Simulation summary

When YScPd (Pnma) (species: O2) is calculated with r2SCAN, the energy liberated on incorporation of O2 is 12.78 eV per molecule and the first-step gravimetric O2 capacity is 5.7 %.